Calculations on YScV2O8 (I-4m2) with r2SCAN shifted to the HSE06 gap yield a refractive index at 589 nm (across c) of 2.08 and a refractive index at 589 nm (along c) of 2.28.

With r2SCAN shifted to the HSE06 gap, we obtain for Na2CaEuF8 (I-4m2) a refractive index at 589 nm (across c) of 1.22 and a refractive index at 589 nm (along c) of 1.27.